When Lu6Ge4O17 (space group P2/c) is calculated with DFT (r2SCAN), the total magnetic moment per atom is 0.0 Bohr magnetons per atom. When WReSi3 (space group P4/nmm) is calculated with DFT (r2SCAN), the total magnetic moment per atom is 0.0 Bohr magnetons per atom. When Rb2Pt3Tl5 (space group Fmmm) is calculated with DFT (r2SCAN), the total magnetic moment per atom is 0.0 Bohr magnetons per atom. We ran DFT (r2SCAN) on ScIr2Si2 (space group I4/mmm) and found that its total magnetic moment per atom is 0.0 Bohr magnetons per atom. We ran DFT (r2SCAN) on CaUSi (space group P4/nmm) and found that its total magnetic moment per atom is 0.0 Bohr magnetons per atom. When CuZnS2 (space group P-3m1) is calculated with DFT (r2SCAN), the total magnetic moment per atom is 0.0 Bohr magnetons per atom. When LaAlN2 (space group P3_121) is calculated with r²SCAN+rVV10, the total magnetic moment per atom is 0.0 Bohr magnetons per atom. When MoNi2P3 (space group P-3m1) is calculated with DFT (r2SCAN), the total magnetic moment per atom is 0.0 Bohr magnetons per atom. We ran rev-vdW-DF2 on LiBO2 (space group I-42d) and found that its total magnetic moment per atom is 0.0 Bohr magnetons per atom. We ran r²SCAN+rVV10 on La2ThSi2 (space group P4/mbm) and found that its total magnetic moment per atom is 0.3 Bohr magnetons per atom. We ran r²SCAN+rVV10 on Eu2PI (space group R-3m) (remark: the magnetic order is undecided) and found that its total magnetic moment per atom is 3.5 Bohr magnetons per atom. We ran rev-vdW-DF2 on CsSbO3 (space group P-31c) and found that its total magnetic moment per atom is 0.0 Bohr magnetons per atom. When Li2SnPoO6 (space group R3) is calculated with r²SCAN+rVV10, the total magnetic moment per atom is 0.0 Bohr magnetons per atom. When NdPO4 (space group C222) is calculated with DFT (PBEsol) (remark: 4f moments left out), the total magnetic moment per atom is 0.0 Bohr magnetons per atom. We ran DFT (r2SCAN) on ScNiSi3 (space group Cmmm) and found that its total magnetic moment per atom is 0.0 Bohr magnetons per atom. We ran DFT (r2SCAN) on Cu2ZnO4 (space group I4_1/amd) and found that its total magnetic moment per atom is 0.0 Bohr magnetons per atom. We ran DFT (r2SCAN) on wurtzite-derived Zn3MoN4 and found that its total magnetic moment per atom is 0.0 Bohr magnetons per atom. We ran r²SCAN+rVV10 on CsMgPt5Bi2 (space group P4/mmm) and found that its total magnetic moment per atom is 0.0 Bohr magnetons per atom. When NaScHfO4 (space group Pmc2_1) is calculated with DFT (r2SCAN), the total magnetic moment per atom is 0.0 Bohr magnetons per atom. We ran r²SCAN+rVV10 on Ca2Th5Si12 (space group P6/mmm) and found that its total magnetic moment per atom is 0.0 Bohr magnetons per atom. We ran r²SCAN+rVV10 on PbMgO3 (space group R-3) and found that its total magnetic moment per atom is 0.0 Bohr magnetons per atom. We ran DFT (r2SCAN) on Ba2NdCu3O6 (space group P4/mmm) (remark: 4f moments left out) and found that its total magnetic moment per atom is 0.0 Bohr magnetons per atom. We ran DFT (r2SCAN) on V4ZnGe3 (space group I4/mcm) and found that its total magnetic moment per atom is 0.0 Bohr magnetons per atom. When PtBeSi (space group Pnma) is calculated with DFT (r2SCAN), the total magnetic moment per atom is 0.0 Bohr magnetons per atom.